DFT results

CTe2 [Pbcn], at 0.5 GPa / evGW0@r²SCAN / calculated E_gap: 1.92 eV
Pt1 Rh5 [No. 189], same cell size and shape as Pd5Pt / HSE06 / calculated E_gap: 0.00 eV